{"compound": "amorphous Ga-Zn oxide (Ga:Zn = 1:5)", "system": "O atom (of a hydroxyl; neighbours Zn at 1.94 Å (which has 4 O), Zn at 2.02 Å (4 O), Zn at 2.12 Å (4 O); H at 0.975 Å; 0.97 Å from the defect) at an O vacancy holding two H (charge +2; as one H on metal and a hydroxyl; the missing O was bonded to 1 Ga and 3 Zn; nearest metals Ga at 1.7 Å, Zn at 2.1 Å, Zn at 2.1 Å, Zn at 2.3 Å and Zn at 3.4 Å)", "method": "HSE06 ΔSCF on r2SCAN geometries", "remark": "a learned potential made the glass; without the cell's charged background, about 0.2 eV higher per unit of positive charge", "O 1s XPS binding energy shift vs. the mean over O atoms in the defect-free film [eV]": 1.83}
{"compound": "Al2O3 on In-terminated InP(001)", "system": "O atom (bonded to 2 Al at 1.78 to 1.81 Å and 1 In at 2.15 Å; 4.8 Å from the defect's centre; 1.2 Å into the amorphous Al2O3 from the interface) at an In dangling bond (backed by two P and one O) (charge +1; 0.9 Å into the InP from the interface) in a stack", "method": "PBEsol ΔSCF on HSE06 geometries", "remark": "atoms' shifts narrowly missed their lab check; one small model of the interface; includes a wider rearrangement of the stack", "defect-induced shift in the O 1s binding energy of the same atom [eV]": 0.61, "initial-state contribution to the O 1s core-level shift relative to the same atom without the defect [eV]": 0.73, "final-state contribution to the O 1s core-level shift relative to the same atom without the defect [eV]": -0.12}
{"compound": "α-cristobalite SiO2(101) with 2.4 OSiMe3 and 2.4 OH per nm²", "system": "O atom (in a molecule with no bond to the surface; bonded to H and C; donating an H bond to O) of intact adsorbed 2,2,6,6-tetramethyl-3,5-heptanedione (enol), coverage 0.61 per nm²", "method": "PBEsol ΔSCF on r2SCAN+rVV10 geometries", "remark": "not checked against measurements; one of several forms of this termination", "core-level O 1s binding-energy shift (relative to O bonded to H and C in gaseous Hthd) [eV]": -0.06}
{"compound": "a-InGaZnO (In:Ga:Zn = 4:1:1)", "system": "O atom (neighbours Zn at 1.93 Å (which has 4 O), In at 2.11 Å (6 O), In at 2.15 Å (5 O), In at 2.53 Å (4 O); 3.1 Å from the defect) at an O vacancy (charge 0; the missing O was bonded to 4 In; nearest metals In at 1.8 Å, In at 2.1 Å, In at 2.2 Å, In at 2.8 Å and In at 3.5 Å)", "method": "LAK ΔSCF on r2SCAN geometries", "remark": "not checked against measurements; a learned potential made the glass; includes a lasting rearrangement of the glass", "O 1s XPS binding energy shift vs. the mean over O atoms in the defect-free film [eV]": -0.04}
{"compound": "beta-Ga₂O₃", "space_group": "No. 12", "system": "vacancy–zirconium defect pair (v_Ga–Zr_Ga), charge -2, on the Ga site with 4 O at 1.84 to 1.87 Å, atom: O with 2 Ga at 1.96 Å and 1 Zr at 2.05 Å, 2.0 Å from the defect", "method": "r2SCAN ΔSCF", "remark": "such values missed their lab check", "O 1s XPS chemical shift vs. the equivalent site in the defect-free crystal [eV]": -1.21, "ΔEB(O 1s) relative to the perfect-crystal O site average [eV]": -1.43, "initial-state contribution to the O 1s core-level shift relative to the same site in the perfect crystal [eV]": -1.09, "core-hole screening component of the oxygen 1s XPS chemical shift vs. the same crystallographic site in the defect-free crystal [eV]": -0.12}
{"compound": "amorphous Al₂O₃/amorphous In₃GaZn₂O₈ heterostructure", "system": "O atom (bonded to 3 Al at 1.73 to 2.04 Å; 5.0 Å from the defect's centre; 4.3 Å into the amorphous Al2O3 from the interface) at an O vacancy (charge 0; 0.4 Å into the amorphous Al2O3 from the interface) in a stack", "method": "HSE06 ΔSCF", "remark": "atoms' shifts narrowly missed their lab check; one small model of the interface", "O 1s XPS peak shift toward higher binding energy from the average position inside the amorphous Al₂O₃ before the defect is introduced [eV]": -0.44}
{"compound": "A-La₂O₃", "system": "hydrogen–aluminum defect pair (Hᵢ–Al_La), charge -1, atom: O with 5 La at 2.41 to 2.87 Å, 3.6 Å from the defect", "method": "HSE06 ΔSCF on r2SCAN geometries", "remark": "such values missed their lab check", "O 1s XPS chemical shift vs. the equivalent site in the defect-free crystal [eV]": -0.39, "ΔEB(O 1s) relative to the perfect-crystal O site average [eV]": -0.65}
{"compound": "amorphous Al2O3 on amorphous InGaZnO4", "system": "O atom (bonded to 1 Ga at 1.83 Å, 1 Al at 1.86 Å and 1 Zn at 1.98 Å; 3.0 Å from the defect's centre; 0.8 Å into the amorphous InGaZnO4 from the interface) at a Ga vacancy with added 2 H (charge -1; 2.3 Å into the amorphous InGaZnO4 from the interface) in a stack", "method": "HSE06 ΔSCF", "remark": "atoms' shifts narrowly missed their lab check; one small model of the interface; includes a wider rearrangement of the stack; an unsure alignment; the passivant doesn't stay bonded at the defect", "defect-induced shift in the O 1s binding energy of the same atom [eV]": 0.13}
{"compound": "HfO₂/SiO₂ gate stack on Si(110)", "system": "O atom (bonded to 3 Hf at 2.02 to 2.29 Å; 2.5 Å from the defect's centre; 4.5 Å into the amorphous HfO2 from the SiO2/HfO2 interface nearest the channel's lower face) at an O vacancy (charge 0; 4.8 Å into the amorphous HfO2 from the SiO2/HfO2 interface nearest the channel's upper face) in a stack", "method": "HSE06 ΔSCF", "remark": "atoms' shifts narrowly missed their lab check; one small model of the interface", "defect-induced shift in the O 1s binding energy of the same atom [eV]": 0.14}
{"compound": "m-HfO₂(001) on a-SiO₂", "system": "O atom (bonded to 1 H at 0.97 Å and 2 Hf at 2.03 to 2.18 Å; bonded to the added H; 0.1 Å into the monoclinic HfO2 from the interface) at an O vacancy with added 2 H (charge +4; 0.5 Å into the amorphous SiO2 from the interface) in a stack", "method": "PBEsol ΔSCF on HSE06 geometries", "remark": "atoms' shifts narrowly missed their lab check; one small model of the interface; atoms move off their sites; the passivant doesn't stay bonded at the defect", "defect-induced shift in the O 1s binding energy of the same atom [eV]": 3.37, "initial-state contribution to the O 1s core-level shift relative to the same atom without the defect [eV]": 2.53, "final-state contribution to the O 1s core-level shift relative to the same atom without the defect [eV]": 0.84}
{"compound": "a-InGaZnO (In:Ga:Zn = 3:2:1)", "system": "O atom (neighbours Zn at 1.89 Å (which has 4 O), In at 2.02 Å (4 O), In at 2.11 Å (5 O); 3.56 Å from the defect) at an O vacancy holding one H (charge +1; as H on metal; the missing O was bonded to 1 In, 2 Ga and 1 Zn; nearest metals Ga at 1.8 Å, In at 2.0 Å, Ga at 2.6 Å, Zn at 3.1 Å and Ga at 3.2 Å)", "method": "LAK ΔSCF on r2SCAN geometries", "remark": "not checked against measurements; a learned potential made the glass; without the cell's charged background, about 0.2 eV higher per unit of positive charge", "O 1s XPS binding energy shift vs. the mean over O atoms in the defect-free film [eV]": 0.07}
{"compound": "amorphous SiO2 between TiN(001) electrodes with 1.7 more O per nm²", "system": "O atom (bonded to 1 Si at 1.62 Å, 1 Al at 1.82 Å and 1 Ti at 2.23 Å; bonded to the added Al; 2.2 Å into the amorphous SiO2 from the electrode's outer plane) at Al on N's site (2.0 Å into the amorphous SiO2 from the electrode's outer plane) in a stack", "method": "PBEsol ΔSCF on r2SCAN geometries", "remark": "atoms' shifts narrowly missed their lab check; one small model of the interface; atoms move off their sites; the shift's zero is unsure by a few tenths of an eV", "O 1s binding energy minus its average over sites 3 to 5.5 Å from the metal in amorphous SiO₂ without the defect [eV]": -0.63, "O 1s binding energy shift due to initial-state effects, taking as reference the mean line 3 to 5.5 Å from the metal in the defect-free amorphous SiO₂ layer [eV]": 0.27, "O 1s core-level shift due to final-state effects, taking as reference the mean line 3 to 5.5 Å from the metal in the defect-free amorphous SiO₂ layer [eV]": -0.90}
{"compound": "hafnium zirconium oxide (HfZrO₄)", "space_group": "No. 7", "system": "vacancy–lanthanum defect pair (v_O–La_Hf), polar orthorhombic phase, Hf and Zr in alternate (001) planes, charge -1, on the O site with 2 Hf at 2.04 to 2.13 Å and 1 Zr at 2.17 Å, atom: O with 2 Zr at 2.10 to 2.24 Å, 1 Hf at 2.15 Å and 1 La at 2.47 Å, 2.5 Å from the defect", "method": "r2SCAN ΔSCF", "remark": "such values missed their lab check", "O 1s XPS chemical shift vs. the equivalent site in the defect-free crystal [eV]": -0.53, "ΔEB(O 1s) relative to the perfect-crystal O site average [eV]": -0.30, "initial-state contribution to the O 1s core-level shift relative to the same site in the perfect crystal [eV]": -0.46, "core-hole screening component of the oxygen 1s XPS chemical shift vs. the same crystallographic site in the defect-free crystal [eV]": -0.07}
{"compound": "amorphous InGaZnO₄ generated with a cooling rate of 3 K/ps", "system": "O atom (neighbours Ga at 1.85 Å (which has 5 O), Zn at 2.15 Å (4 O), In at 2.23 Å (6 O), In at 2.25 Å (5 O); 2.44 Å from the defect) at an O vacancy (charge +2; the missing O was bonded to 2 In and 1 Ga; nearest metals Ga at 2.3 Å, In at 2.5 Å, Zn at 2.6 Å, In at 2.9 Å and Zn at 3.2 Å)", "method": "HSE06 ΔSCF on r2SCAN geometries", "remark": "not checked against measurements; a learned potential made the glass; includes a lasting rearrangement of the glass; without the cell's charged background, about 0.2 eV higher per unit of positive charge", "O 1s XPS binding energy shift vs. the mean over O atoms in the defect-free film [eV]": 0.40}
{"compound": "amorphous Al₂O₃/amorphous InGa₃Zn₂O₈ heterostructure", "system": "O atom (bonded to 3 Al at 1.78 to 1.83 Å; 4.1 Å from the defect's centre; 2.2 Å into the amorphous Al2O3 from the interface) at Sn on Ga's site with added H (charge 0; 1.1 Å into the amorphous InGa3Zn2O8 from the interface) in a stack", "method": "HSE06 ΔSCF", "remark": "atoms' shifts narrowly missed their lab check; one small model of the interface", "defect-induced shift in the O 1s binding energy of the same atom [eV]": -0.09}
{"compound": "α-Al₂O₃", "system": "oxygen–yttrium defect pair (Oᵢ–Y_Al), charge 0, atom: O with 1 O at 1.43 Å, 1 Al at 1.72 Å and 1 Y at 2.36 Å, part of the defect", "method": "HSE06 ΔSCF on r2SCAN geometries", "remark": "such values missed their lab check", "O 1s binding energy shift with respect to the pristine bulk [eV]": 1.38}